First-principles data

## β-Si3N4, interstitial titanium, charge +2, spin 1, about S6 symmetry, nucleus: Si with 4 N at 1.72 to 1.75 Å, 4.54 Å from the atom with the most spin, mean of 6 alike
HSE06 results
remark: the isotropic part lacks core polarization
²⁹Si principal hyperfine coupling constant (smallest in magnitude): -0.12 MHz
²⁹Si principal hyperfine coupling constant (intermediate in magnitude): -0.27 MHz
²⁹Si principal hyperfine coupling constant of largest magnitude: -0.61 MHz

## diamond cubic Si [Fd-3m], Sb on Si's site next to a vacancy of Si, charge 0, spin 1/2, about Cs symmetry, nucleus: Si with 3 Si at 2.34 to 2.35 Å, with the most spin
HSE06 results
remark: the ground state is unsure; the isotropic part lacks core polarization
²⁹Si principal hyperfine coupling constant (smallest in magnitude): -255 MHz
²⁹Si principal hyperfine coupling constant (intermediate in magnitude): -256 MHz
²⁹Si principal hyperfine coupling constant of largest magnitude: -423 MHz

## 4H-SiC, aluminum–carbon defect pair (Al(Si)–C(i)), 4H polytype, charge 0, spin 1/2, on the quasi-cubic site of Si, about Cs symmetry, nucleus: Si with 4 C at 1.80 to 1.86 Å, 1.8 Å from the atom with the most spin, mean of 2 alike
HSE06 results
remark: the isotropic part lacks core polarization
²⁹Si principal hyperfine coupling constant (smallest in magnitude): -75.3 MHz
²⁹Si principal hyperfine coupling constant (intermediate in magnitude): -76.0 MHz
²⁹Si principal hyperfine coupling constant of largest magnitude: -111 MHz

## α-quartz SiO2, zirconium–vacancy defect pair (Zr(Si)–V(Si)), charge -1, spin 1/2, about C1 symmetry, nucleus: Si with 4 O at 1.59 to 1.71 Å, 2.43 Å from the atom with the most spin
HSE06 results
remark: the isotropic part lacks core polarization
²⁹Si principal hyperfine coupling constant (smallest in magnitude): 8.99 MHz
²⁹Si principal hyperfine coupling constant (intermediate in magnitude): 10.1 MHz
²⁹Si principal hyperfine coupling constant of largest magnitude: 11.2 MHz